Simulation summary

r²SCAN predicts that YMg2Rh3 (P-3m1) has an average volume per atom of 16.5 Å³/atom.
r2SCAN+rVV10 gives a cadmium monosulfide(11-21) slab (P63mc, #186) an E_surf of 0.62 J/m^2.
HSE gives perovskite gadolinium orthogallate a formation energy of -2.77 eV/atom.
r2SCAN+U predicts that zinc nickel cobalt oxide (Zn7Ni8CoO16) (R-3m, #166) has a calculated band gap of 2.30 eV.
HSE predicts that BaZnAsF (P4/nmm, #129) has a formation energy of -2.04 eV/atom.
r2SCAN+rVV10 predicts that Y3InO6 (Ibca) has a formation energy of -3.38 eV/atom.
HSE06 with spin-orbit coupling where it matters, at 300 K predicts that mercury cadmium telluride (HgCd2Te3) (Cc, #9) has a HSE06 density-of-states hole mass m_dh of 0.70 m0.
r2SCAN+rVV10 gives neodymium magnesium tin oxide (Nd2MgSnO6) (P21/c, #14) a modulus of rigidity (G) of 81 GPa and a Young's modulus of 209 GPa.
band alignment in G0W0 (on r2SCAN's bands) predicts that the (10-14) surface of KZn4As2P (R-3m) has an E_vac − E_VBM (G0W0, lowest-energy surface) of 4.15 eV and an electron affinity χ of the lowest-energy surface from G_0W_0 of 3.56 eV.
r²SCAN gives a neutral Mn vacancy in Ca2MnIr3 (R-3m) (Mn-rich) a defect formation energy of 1.61 eV.
r²SCAN predicts that LaNiAl6 (P4/mmm) has a net magnetic moment μ of 0.00 μ_B/atom.
r²SCAN gives the (114) surface of Nb2W3Mo4 (I4/mmm) a vacuum work function of 4.00 eV.
r²SCAN predicts that silver nickel palladium oxide (AgNiPd2O6) (Cmmm, #65) has a formation energy of -0.57 eV/atom.
r²SCAN gives intermetallic LaPdGa6 (P4/mmm, #123) an average volume per atom of 19.0 Å³/atom.
r²SCAN gives Ni4InSb (Cmcm) a net magnetic moment μ of 0.00 μ_B/atom.
r²SCAN gives Al2SiTe (Pna21, #33) an average volume per atom of 26.4 Å³/atom.